First-principles data

ZrHfSeS5 (space group Pm, monoclinic) by DFT-r2SCAN -> mass per unit volume 4.78 g/cm³, decomposition energy ΔEd (compound minus competing phases) 18 meV/atom, cohesion energy 5.04 eV per atom
FeGe3 (space group Cmce) by DFT-r2SCAN -> formation enthalpy 0.18 eV per atom
Mg2Si2AsP3 (space group C2) by AFQMC on cohesion (with the RPA's size correction) -> AFQMC atomization energy per atom 3.76 eV per atom, relative correlation contribution to the cohesive energy 43.1 %
(01-12)-oriented Mg3Li2Si2 surface (space group R-3m, rhombohedral) by DFT-r2SCAN -> surface energy 0.68 J m⁻²
CdInSbTe (space group R3m) by r2SCAN+rVV10 -> mass per unit volume 5.70 g/cm³, decomposition energy ΔEd (compound minus competing phases) 17 meV/atom, cohesion energy 2.66 eV per atom
Al2Fe3Si3 (space group P-1, triclinic) by PBEsol+DMFT at 600 K with a fixed double counting -> magnetic-ion contribution to the states at the poorer edge of the DMFT gap (0 if there is no gap or a wide band sets it) 0.00 %
Mo2O3 (space group R-3c) by DFT-r2SCAN -> mass per unit volume 7.62 g/cm³, decomposition energy ΔEd (compound minus competing phases) 27 meV/atom, cohesion energy 5.83 eV per atom, total density of states (TDOS) at EF 0.12 per eV per atom
LiSbS (space group P4/nmm) by r2SCAN+rVV10 -> volume 22.7 Å^3/atom
CdAg2GeO4 (space group I-4, tetragonal) by derived from r2SCAN and from the RPA on formation and cohesion (on r2SCAN's orbitals) -> RPA formation energy minus that of the density functional -0.013 eV per atom
γ-Ta2Ba4O9 (space group P63/m, hexagonal) by a photovoltaic cell's simulation (drift-diffusion, with HSE06's gap and AMSET on r2SCAN's bands) -> solar cell efficiency 0 %
TeSe (space group P3121, trigonal) by diffusion Monte Carlo on cohesion (with LDA's fixed nodes) -> cohesive energy E_coh from diffusion quantum Monte Carlo 2.434 eV per atom
MoZnN2 (space group P63mc, hexagonal) by r2SCANh -> total magnetic moment per atom 0.00 μB/atom